Calculated properties

When O_i in a-InGaZnO4 (at a site where it rests at charge 0 as a peroxide ion, with O bonded to Zn at 1.97 Å, Zn at 2.02 Å, In at 2.52 Å, and O bonded to Ga at 1.92 Å, In at 2.23 Å) is calculated with HISS (remark: a learned potential made the glass; not checked against measurements, and a related check on crystals missed; one site in one model), the E_c − ε(2−/0) is 1.23 eV and the ε(2−/0) − E_v is 2.20 eV. When N on O's site in amorphous In-Ga-Zn oxide (In:Ga:Zn = 1:4:1) (at an O site originally bonded to Ga at 1.81 Å, Ga at 1.93 Å, Ga at 1.94 Å) is calculated with HISS (remark: a learned potential made the glass; not checked against measurements, and a related check on crystals missed; one site in one model; includes a lasting rearrangement of the glass), the E_c − ε(−/+) is 1.91 eV and the ε(−/+) − E_v is 2.28 eV. We ran HSE06 (relaxed in HSE06) on an interstitial O2 molecule in amorphous In-Ga-Zn oxide (In:Ga:Zn = 2:1:1) (at a site beside a void where it rests at charge 0 as a triplet O2 molecule, with O bonded to In at 2.61 Å, and O bonded to Zn at 2.30 Å) (remark: a learned potential made the glass; not checked against measurements, and a related check on crystals missed; one site in one model; includes a lasting rearrangement of the glass) and found that its E_c − ε(2−/0) is 0.87 eV, its E_c − ε(−/0) is 1.04 eV and its E_c − ε(2−/−) is 0.69 eV. We ran r2SCAN meta-GGA on the N_O defect in a-Ga-Zn-O (Ga/Zn = 5/1) (at an O site originally bonded to Ga at 1.90 Å, Ga at 1.92 Å, Zn at 2.01 Å, Zn at 2.12 Å) (remark: a learned potential made the glass; not checked against measurements, and a related check on crystals missed; the RPA puts such levels lower in energy; one site in one model) and found that its E_c − ε(−/+) is 1.33 eV.